Calculated properties

| crystal | space group | system | theory | remark | theoretical E$_g$ [eV] | observed |
|---|---|---|---|---|---|---|
| MgPb$_2$S$_2$Se | No. 71 | - | LDA | - | 0.39 | - |
| B2 YZn | Pm-3m | at 6 GPa | r²SCAN | - | 0.00 | YZn (Pm-3m) at ambient pressure: band gap = 0 eV (a metal, no gap) |
| alpha-rhombohedral boron | - | - | r²SCAN | - | 1.47 | B (phase not stated): band gap = 1.5 eV (0 K) |
| Sb2CO5 | Imm2 | at 3 GPa | LDA | - | 0.95 | - |
| ZrS2 | - | sheet, -1% biaxial strain in its plane | GFN1-xTB (tight binding) | - | 1.11 | - |
| hexagonal close-packed molybdenum | - | at 6 GPa | vdW-DF-cx | - | 0.00 | Mo (phase not stated) at ambient pressure: band gap = 0 eV (a metal, no gap) |
| WMoSi4 | C2/m | +1% uniaxial strain along [100] | PBEsol | - | 0.00 | - |
| ordered W$_{0.5}$Mo$_{0.5}$O$_3$ | No. 6 | (001) in-plane biaxial strain of +3% | PBE0@PBE | - | 4.19 | - |
| Pd3Co3Si2 | Pmmm | - | BLYP | - | 0.00 | - |
| Nb$_4$AlC$_3$ MAX phase | - | +0.75% axial strain in the [1$\bar{1}$00] direction | PBEsol | - | 0.00 | unstrained Nb4AlC3 (Ti4AlN3 type, P63/mmc): band gap = 0 eV (metallic, no gap) |
| GaS | P-6m2 | - | revPBE+D3(BJ) | - | 1.61 | GaS (phase not stated): band gap = 2.5 eV (indirect, bulk) |
| MgAl2CGe | P3m1 | at 3 GPa | SCAN | - | 0.00 | - |
| CaTl2Si2 | P4mm | -1% biaxial strain in the (110) plane | PBEsol | - | 0.00 | - |
| LiBGeO$_4$ | No. 82 | (001) in-plane biaxial strain of +2.4% | r2SCAN+D3(BJ) | - | 5.48 | - |
| Cs$_3$NbAl$_2$C$_3$ | No. 189 | - | MS2 | doubtful: so small a gap may close between the k-points | 0.09 | - |
| ordered InGa$_{0.5}$Al$_{0.5}$O$_3$ | No. 146 | +3% uniaxial deformation along [11$\bar{2}$0], cell otherwise fixed | PBE+D3(BJ) | - | 1.97 | - |
| scandium oxide (Sc$_2$O$_3$) | No. 12 | -1.2% axial strain in the [001] direction | r²SCAN | - | 4.34 | unstrained Sc2O3 (bixbyite, Ia-3): band gap = 6.3 eV |
| GaGe2SbTe5 | P3m1 | - | MS2 | - | 0.00 | - |
| ScCuSTe | No. 25 | -3% axial strain in the [001] direction | HSE06 | doubtful: the gap is so narrow that the bands may be crossed or inverted | 0.13 | - |
| ordered Sn$_{0.5}$Ge$_{0.5}$S | No. 123 | - | HSE06 | - | 0.00 | - |
| WVC$_2$ | No. 25 | (100) in-plane biaxial strain of -2.25% | vdW-DF-C09 | - | 0.00 | - |
| Mo4S3Se5 | P3m1 | -0.8% biaxial strain in the (0001) plane | LDA | - | 0.40 | - |
| beta-molybdenum disilicide | No. 180 | - | PBE | doubtful: the gap is so narrow that the bands may be crossed or inverted | 0.06 | - |
| moganite (SiO2) | C2/c | +2% uniaxial strain along [001] | HSE06@PBE | - | 7.70 | unstrained SiO2 (hexagonal, P3121): band gap = 8.9 eV (direct) |
| wurtzite Si$_{0.5}$Ge$_{0.5}$ | - | - | LDA | - | 0.27 | Si0.5Ge0.5 (alloy, amorphous): optical gap = 1.45 eV (film, hydrogenated a-Si,Ge:H, about 50 at.% Ge, glow discharge, Tauc plot) |
| NbWO$_5$ | No. 38 | (001) in-plane biaxial strain of +1.2% | LDA | - | 0.00 | - |
| AlB$_3$N$_4$ | No. 25 | - | GFN1-xTB (tight binding) | doubtful: it relaxed to a cell whose proportions differ from the given one's by over 8% | 0.77 | - |
| Y$_4$As$_2$Se$_3$ | No. 187 | - | LDA | - | 0.00 | - |
| ordered Rb$_{0.5}$Li$_{0.5}$TaO$_3$ | No. 225 | at the lattice parameters of CsLiTa$_2$O$_6$ | HSE06@PBE | - | 3.92 | - |
| shandite (Ni$_3$Pb$_2$S$_2$) | - | at the lattice parameters of Rh$_3$Pb$_2$S$_2$ | PBEsol | - | 0.00 | - |
| CrTaS$_4$ | No. 187 | (0001) in-plane biaxial strain of +4.5% | r²SCAN | - | 0.00 | - |
| ordered Mg$_{0.5}$Zn$_{0.5}$S$_{0.5}$Se$_{0.5}$ | No. 25 | +1% axial strain in the [001] direction | GLLB-SC | - | 3.57 | - |